Q: What does DFT-HSE06 give for ZrWS₂Te₂ [P3m1, #156] (remark: doubtful: it includes the strain energy of another functional's geometry)?
A: The formation energy is -0.75 eV/atom.

Q: What does DFT-r2SCAN give for Li6Br2I3Cl [P1]?
A: The formation energy is -1.70 eV/atom.

Task: estimate the DFT-r2SCAN result for Al₇P₂As₃Sb₂ [R3m, #160].
Answer: formation energy -0.51 eV/atom

Task: estimate the PBEsol+D3 result for K₂HgSiSe₄ [I-42m, #121].
Answer: formation energy -0.80 eV/atom